Compound	Case	Theory	Remark	E_t − E_v (+3/+2), a-InGaZnO4 [eV]
V_O with 2 N substituted for 2 adjacent O near the amorphous SiO2/amorphous InGaZnO4 interface (model 2)	6.6 Å into the a-InGaZnO4 from interface 1	DFT-HSE06	one site in one model; the glass itself may hold the carrier; the defect moves or rebonds away from this site; an unsure charge correction; this method missed its lab check	2.01